DFT results

compound	case	theory	shortest C_ads–Ru_surf bond distance [Å]
C2H2 on unpassivated, bare Ru(0001)	adsorbed without dissociation, 0.99/nm²	RPBE	2.16